Crystal  Symmetry  Case  Method  Result
K2TaNbO6  #225  substitutional Ca impurity at the K site, 1 of 8 replaced  r²SCAN  a-axis lattice constant 7.989 Å; lattice volume change on a per-atom basis -0.125 %
Mg2GaAl3O8  #166  substitutional Co impurity at the Al site, 1 of 6 replaced  r²SCAN  a-axis lattice constant 5.740 Å; lattice constant c 14.22 Å; mean dopant–neighbour distance over the 6 closest atoms 1.938 Å; lattice volume change on a per-atom basis -0.025 %
Ti2MoSi6  #21  substitutional vanadium impurity at the Mo site, 1 of 4 replaced  r²SCAN  a-axis lattice constant 4.673 Å; length of lattice vector b 8.109 Å; lattice constant c 6.480 Å; mean dopant–neighbour distance over the 10 closest atoms 2.617 Å; lattice volume change on a per-atom basis -0.466 %
NbMoS2Se2  #187  substitutional As impurity at the Se site, 1 of 8 replaced  PBE+D3(BJ)  a-axis lattice constant 3.252 Å; lattice constant c 12.45 Å; mean dopant–neighbour distance over the 3 closest atoms 2.651 Å; lattice volume change on a per-atom basis -0.833 %